DFT results

- AgAuZn (space group P63/mmc): r2SCAN permittivity at 633 nm (ε1) -22, permittivity at 633 nm (ε2) 9.1
- K4CaU3O12 (space group #229): r2SCAN bulk modulus 106 GPa
- Cu2MgF8 (space group P21/c): r2SCAN magnetic moment 0.00 μB per atom
- BaSrAgAu (space group Amm2): r2SCAN plasma frequency 3.78 eV, rms Fermi velocity 5.11 ×10⁵ m/s, resistivity times mean free path 19.1 ×10⁻¹⁶ Ω m², lowest plasma frequency 3.02 eV, highest plasma frequency 4.44 eV, resistivity times mean free path along best axis 15.0 ×10⁻¹⁶ Ω m²
- BaIr2AsP (space group I4mm): r2SCAN plasma frequency 4.18 eV, rms Fermi velocity 5.18 ×10⁵ m/s, resistivity times mean free path 15.5 ×10⁻¹⁶ Ω m², lowest plasma frequency 4.16 eV, highest plasma frequency 4.19 eV, resistivity times mean free path along best axis 15.5 ×10⁻¹⁶ Ω m²
- VOF2 (space group #5): r2SCAN+U electron mass (along b) 0.83 m_e, electron mass (along c) 2.6 m_e
- NbV3Ru2 (space group #65): r2SCAN interband ε2 (3 eV) 29, interband ε2 (5 eV) 12
- BaMnFeF7 (space group Cc): r2SCAN+U electron density of states mass 33 m_e, effective density of conduction states at 300 K 4.8e+21 per cm³, distance to the next conduction band of its spin 0.00 eV, hole density of states mass 24 m_e, effective density of valence states at 300 K 3e+21 per cm³, distance to the next valence band of its spin 0.00 eV
- Rh2NbIn (space group #123): r2SCAN plasma frequency 5.61 eV, rms Fermi velocity 5.79 ×10⁵ m/s, resistivity times mean free path 9.65 ×10⁻¹⁶ Ω m², lowest plasma frequency 5.33 eV, highest plasma frequency 6.15 eV, resistivity times mean free path along best axis 9.50 ×10⁻¹⁶ Ω m²
- AgGe13Si17P (space group #6): r2SCAN volume 21.2 Å³ per atom
- AgAlTeSe (space group #9): r2SCAN with spin–orbit coupling valence spin splitting 21 meV, valence spin splitting coefficient α 0.39 eV Å, conduction spin splitting 0.00 meV, conduction spin splitting coefficient α 0.14 eV Å
- Ta5Al3 (space group C2/m): r2SCAN formation energy -0.27 eV per atom
- CuCrTiS4 (space group #46): r2SCAN magnetic moment 0.00 μB per atom
- Tl2Ag2ZrSe4 (space group #12): r2SCAN+rVV10 shifted to the HSE06 gap refractive index at 589 nm (perpendicular to the ab plane) 3.89, refractive index at 589 nm (along b) 3.94, refractive index at 589 nm (along a) 5.13
- CaNi4SbP2 (space group #123): r2SCAN states at the Fermi level per eV per atom of its element (Ca 3d) 0.31, states at the Fermi level per eV per atom of its element (Ni 3d) 0.80, states at the Fermi level per eV per atom of its element (Sb 5s) 0.042, states at the Fermi level per eV per atom of its element (Sb 5p) 0.52, states at the Fermi level per eV per atom of its element (P 3p) 0.36
- Ba4PdIn (space group P21/m): r2SCAN mean Bader basin volume (Ba) 35.6 Å³, mean Bader basin volume (Pd) 43.6 Å³, mean Bader basin volume (In) 62.2 Å³
- Y2Co2B2C (space group #12): r2SCAN volume 13.1 Å³ per atom
- Ti2VNi12Al (space group P-6m2): r2SCAN interband ε2 (3 eV) 22, interband ε2 (5 eV) 8.3
- Ca2La3Ni2 (space group #12): r2SCAN width of hyperbolic range 0.00 eV, mean interband ε2 from 800 to 2500 nm 42
- CaSb2F8 (space group C2/m), 121Sb Mössbauer spectrum: r2SCAN+rVV10 isomer shift against InSb (Sb) -6.86 mm/s, quadrupole coupling (Sb) 14.25 mm/s, field gradient Vzz (Sb) -32.5 ×10²¹ V/m², field gradient's asymmetry (Sb) 0.25
- UMnAl2 (space group Cmcm): r2SCAN states at the Fermi level 0.87 per eV per atom
- Mg6NiAu5 (space group Cmmm): r2SCAN states at Fermi level with spin-orbit coupling 0.32 per eV per atom
- TiCuGa (space group #187): r2SCAN electrons per atom (filled shells, Ga 4p) 2.7, band centre from the Fermi level (filled shells, Ga 4p) -3.09 eV
- Li2W2O7 (space group #2): r2SCAN formation energy -2.38 eV per atom